Computed values

r2SCAN predicts that CoNiTa [#194] (keeping the TaIrCo lattice) has a net magnetization of 0.1 μ_B/atom.

HSE06 gives TaZrScO6 [#102] (remark: without LO-TO splitting) a highest-frequency Γ mode without LO–TO splitting of 841 cm^-1.